Simulation summary

Rh2CdPb3 [No. 69] | PBEsol (remark: without LO-TO splitting) | top zone-centre optical mode 179 cm⁻¹
Ti3Ru [No. 63] | MACE-MPA-0 (machine-learned potential) | mean atomic volume 15.6 Å³ per atom
TaRu2RhAl2 [No. 99] | PBEsol | second-order elastic constant C33 356.0 GPa | second-order elastic constant C44 106.2 GPa | Drude plasma energy ħω_p averaged over directions 3.393 eV | basal-plane Drude plasma energy ħω_p 3.863 eV | Drude plasma energy ħω_p along the c axis 2.164 eV | orientation-averaged ρλ product 16.86 10⁻¹⁶ Ω m²
Pt2Se3Te [No. 156] | HSE06+D3(BJ) | mean atomic volume 19.9 Å³ per atom
Ga4NPSbAs [I-4] | M06-SX | CBM effective mass 0.11 m0
RbSrMgIn [No. 216], on the lattice of BaSrMgIn | r²SCAN | electronic density of states near the Fermi level (within about 0.2 eV) 0.891 states/eV per atom | mean Fermi speed 4.295 10⁵ m/s | Drude plasma energy ħω_p averaged over directions 3.681 eV | orientation-averaged ρλ product 18.09 10⁻¹⁶ Ω m²
KCuAl2Se4 [No. 82] | LAK (remark: doubtful: it includes the strain energy of another functional's geometry) | formation enthalpy -0.89 eV atom⁻¹
Y2Ni2Ga [No. 71] | HSE06 (remark: doubtful: it includes the strain energy of another functional's geometry) | formation enthalpy -0.59 eV atom⁻¹
AgCdAsO4 [No. 82] | r²SCAN | formation enthalpy -1.11 eV atom⁻¹
herzenbergite (SnS), +2.4% biaxial strain in the (010) plane, other dimensions held | PET-OMat-S (machine-learned potential) | lowest zone-center optical phonon frequency (negative if imaginary) 25.91 cm⁻¹
NaMoCl6 [R-3], +3% uniaxial strain along [0001] | r²SCAN | mean atomic volume 25.8 Å³ per atom
Mg3AlGaSe6 [No. 160] | OFR2 (remark: doubtful: the gap is so narrow that the bands may be inverted) | CBM effective mass 0.18 m0
Y2ZrN2 [R-3m] | RPA@r²SCAN | formation enthalpy -1.44 eV atom⁻¹
Pb2SnGeP4 [No. 82] | optB88-vdW (remark: doubtful: the cell is unstable against strain in DFT) | second-order elastic constant C11 95.46 GPa | second-order elastic constant C12 45.74 GPa | second-order elastic constant C13 33.75 GPa | second-order elastic constant C33 29.75 GPa | second-order elastic constant C44 18.05 GPa
MnCo2Ga3 [No. 123] | PBEsol | electronic density of states near the Fermi level (within about 0.2 eV) 0.431 states/eV per atom | spin polarization near the Fermi level -6.43 % | G_VRH 79.24 GPa | E_VRH 206.7 GPa | second-order elastic constant C11 290.0 GPa | second-order elastic constant C12 107.1 GPa
MgHfZn [No. 129] | LDA | electronic density of states near the Fermi level (within about 0.2 eV) 0.642 states/eV per atom